First-principles data

compound	symmetry	case	theory	remark	result
CsCu5Se3	Pmma	(100) surface, 9.9 Å film	hybrid DFT (HSE06)	-	EA 3.51 eV
AgIBr2	C2/m	Hg substituting for Ag, 1 out of 8	DFT-PBEsol	doubtful	energy of substitution 0.19 eV
LaRuNiAs2	P4/nmm	(100) facet, slab thickness = 6.4 Å	PBEsol+DMFT	-	maximum dynamically screened moment of a d shell in the paramagnetic state 0.247 μ_B; highest instantaneous on-site magnetic moment of the d electrons 1.513 μ_B; quasiparticle mass enhancement 1.244
ordered RuGe0.125Si0.875	P4/mmm	-	DFT-PBEsol	-	density of states within about 0.4 eV of the Fermi energy 0.171 states/eV per atom
BaBrI	P-62m	-	r2SCAN-L	-	ΔHf -2.40 eV/atom
Ca2Pt4ZnSn3	P-4m2	neutral Sn monovacancy (5-fold site), 30-site supercell, all Δμ = 0 relative to the elemental phases	DFT (r2SCAN)	-	defect formation enthalpy ΔHf 1.92 eV
Ir2Si	Pnma	Sb substituting for Si, 1 in 8	hybrid DFT (HSE06)	-	density of states within about 0.4 eV of the Fermi energy 0.357 states/eV per atom
SrCaInN	Cmcm	-	DFT-PBEsol	-	bulk modulus B 42 GPa